First-principles data

Compound & Symmetry & Functional & Remark & Result \\
\hline
tetragonal LaAgIn$_5$ & P4/mmm & r²SCAN & - & nearest-neighbour bond length d(Ag–In) 2.88 Å; In–In nearest-neighbor distance 3.09 Å; nearest-neighbour bond length d(La–In) 3.33 Å \\
tetragonal Ta$_2$VMo & P4/mmm & r²SCAN & - & interband ε$_2$ at 3 eV 20; interband ε$_2$ at 5 eV 15 \\
monoclinic Na$_3$Nd$_2$PmTe$_6$ & C2/m & HSE06 & 4f levels left out & theoretical E$_g$ 1.71 eV \\
orthorhombic La$_3$Zn$_{11}$ & Immm & r²SCAN & - & hyperbolic spectral bandwidth Δ(ħω) 0.00 eV; mean imaginary dielectric constant ε₂ due to interband transitions at wavelengths of 800 to 2500 nm 49 \\
Ti6MoCo5 & Immm & r²SCAN & - & saturation magnetic polarisation J$_s$ 0.22 T; spin polarization of the density of states at the Fermi level 60 % \\
tetragonal YPt$_2$Zn$_2$ & I4/mmm & r²SCAN & - & ρλ along the worst axis 12.6 ×10⁻¹⁶ Ω m² \\
orthorhombic CsRhUS$_3$ & Cmcm & r2SCAN+rVV10 & - & main component V$_{zz}$ of the EFG tensor at Cs 9.64 ×10²¹ V/m²; Cs-site field-gradient asymmetry parameter 0.33; abs(C$_Q$) for Cs 0.799 MHz; highest ν$_{NQR}$(Cs) 0.169 MHz; main component V$_{zz}$ of the EFG tensor at Rh -11.3 ×10²¹ V/m²; Rh-site field-gradient asymmetry parameter 0.96 \\
monoclinic Ru$_2$Sb$_3$Te & Pm & r²SCAN & - & plasma frequency ω$_p$ 1.66 eV; √⟨v_F²⟩ 3.54 ×10⁵ m/s; bulk resistivity × electron mean free path 65.9 ×10⁻¹⁶ Ω m²; minimum plasma frequency 0.77 eV; largest intraband plasma frequency 2.54 eV; resistivity–mean free path product along the best axis 28.5 ×10⁻¹⁶ Ω m² \\
monoclinic AgGaAl$_2$ & C2/c & r²SCAN & - & unscreened free-carrier plasma energy ħω_p 8.63 eV; smallest principal value of unscreened ħω_p 8.30 eV; lowest plasmon energy 14.36 eV; quasi-static Q$_{LSPR}$ (−ε$_1$/ε$_2$) at 633 nm 0.99; fraction of incident sunlight absorbed by an opaque specimen 17 %; visible light transmittance of a 10 nm film 12 % \\
triclinic Ag$_2$In$_8$Sn & P$\bar{1}$ & r²SCAN & - & nearest-neighbour bond length d(Ag–In) 2.86 Å; nearest-neighbour bond length d(In–Sn) 2.99 Å \\
monoclinic CsFePuS$_3$ & P2$_1$/m & r2SCAN+rVV10 & - & formation energy -1.49 eV/atom \\
monoclinic ZnMn$_2$(PO$_4$)$_2$·H$_2$O & P2$_1$/c & r2SCAN+U & - & formation energy -2.14 eV/atom \\
tetragonal SrRuAgP & P4/nmm & r²SCAN & - & average Bader volume per Sr atom 20.0 Å³; average Bader volume per Ru atom 16.7 Å³; average Bader volume per Ag atom 28.5 Å³; average Bader volume per P atom 22.0 Å³ \\
Sr2Zn5Al & Cmcm & r²SCAN & - & hyperbolic spectral bandwidth Δ(ħω) 0.00 eV; mean imaginary dielectric constant ε₂ due to interband transitions at wavelengths of 800 to 2500 nm 47 \\
monoclinic AuIn$_6$Bi$_2$ & P2/m & r2SCAN+rVV10 & - & number of 5d electrons per gold atom in filled states 9.5; occupied Au 5d band centre relative to E$_F$ -5.54 eV; number of 5s electrons per indium atom in filled states 1.3; occupied In 5s band centre relative to E$_F$ -5.30 eV; number of 5p electrons per indium atom in filled states 1.8; occupied In 5p band centre relative to E$_F$ -3.58 eV \\
triclinic C$_{18}$H$_{17}$FO$_2$S & P$\bar{1}$ & HSE06 & - & theoretical E$_g$ 4.31 eV \\
monoclinic Ta$_2$V$_3$P$_2$ & C2/m & r²SCAN & - & formation energy -0.76 eV/atom \\
Rb2LiGaBi2 & Ibam & r2SCAN+rVV10 & - & average Bader charge of Rb 0.71 e; average Bader charge of Li 0.87 e; average Bader charge of Ga 0.21 e; average Bader charge of Bi -1.25 e \\
monoclinic In$_2$CrF$_8$ & C2/m & HSE06 & - & theoretical minimum direct band gap 2.00 eV \\
orthorhombic Rb$_2$PbGeO$_4$ & Pmmn & r²SCAN & - & energy offset between the first and second valence bands 0.00 eV \\
monoclinic EuVSi$_2$O$_7$ & C2 & r2SCAN+U & - & theoretical E$_g$ 0.00 eV \\
Ba2PuS6 & P42/nmc & r2SCAN+rVV10 shifted to the HSE06 gap & - & theoretical energy difference ΔE (absorption onset minus band gap) 0.10 eV; direct-transition absorption onset at α = 10 × 10⁴ cm⁻¹ 2.06 eV; coefficient of direct absorption for 589 nm light 11 per μm; maximum theoretical PV efficiency for a 0.5-micrometer-thick absorber (direct absorption only) 27.5 % \\
cubic BaSrPtAg & F$\bar{4}$3m & r²SCAN & - & interband ε$_2$ at 3 eV 9.2; interband ε$_2$ at 5 eV 3.0 \\
orthorhombic SrCaMgSbAs & Cmc2$_1$ & r2SCAN+rVV10 & - & band gap pressure coefficient -62.3 meV/GPa; theoretical band-gap deformation potential dE_g/d ln V 2.67 eV; theoretical derivative of the smallest direct gap with respect to ln V 2.12 eV; bulk modulus B 42.8 GPa \\